[DFT (r2SCAN)] BeCd2MgSe3Te in #8: low-frequency dielectric constant = 9.2